Computed values

With DFT (PBEsol), we obtain for Cd4Cu2S5O (C2/m) an electronic density of states near the Fermi level (within about 0.4 eV) of 0.252 states/eV per atom. Calculations on NbW5Mo2 (P42/mmc) with r2SCAN meta-GGA yield an electronic density of states near the Fermi level (within about 0.4 eV) of 0.425 states/eV per atom and a ΔE relative to the I4/mmm configuration of 1.563 meV/atom. With r2SCAN+SOC, we obtain for Al3CoHf2 (P6_3/mmc) an electronic density of states near the Fermi level (within about 0.4 eV) of 0.610 states/eV per atom, a largest on-site spin moment of 1.162 μ_B and a maximum absolute site-resolved orbital moment m_orb of 0.099 μ_B. Calculations on O8SbTi3Zn2 (R-3m) (on the lattice of Zn2SbNi3O8) with rev-vdW-DF2 yield an electronic density of states near the Fermi level (within about 0.4 eV) of 0.426 states/eV per atom. With r2SCAN+D3(BJ), we obtain for MoS8Sn2Ti (P2/m) an electronic density of states near the Fermi level (within about 0.4 eV) of 0.367 states/eV per atom. Calculations on LaO4W (C2/c) (+1% biaxial strain in the (010) plane) with DFT (PBEsol) yield an electronic density of states near the Fermi level (within about 0.4 eV) of 0.456 states/eV per atom, a strain energy of 1.821 meV/atom and an average in-plane stress (tensile positive) of 2.128 GPa. With BEEF-vdW, we obtain for Fe6Pt5Ni (Immm) an electronic density of states near the Fermi level (within about 0.4 eV) of 0.725 states/eV per atom, a spin polarisation near the Fermi level of -38.68 % and a largest on-site spin moment of 2.839 μ_B. Calculations on Mo2NbSe8W (Imm2) with r2SCAN+D3(BJ) yield an electronic density of states near the Fermi level (within about 0.4 eV) of 0.255 states/eV per atom.